freestanding anatase (I41/amd) TiO2 (001) slab with 6 cation layers, 2×2 cell, with 6 H2O taken up on each face per 57 Å² cell | one-shot HSE06 on r2SCAN+rVV10 orbitals and geometries (remark: not checked against measurements; these methods wrongly put other TiO2 phases below rutile) | energy relative to the bulk rutile (P42/mnm) phase and free H2O at 0 K: -171.1 meV per cation | energy of the crystal that it was cut from relative to the bulk rutile (P42/mnm) phase: -90.5 meV per cation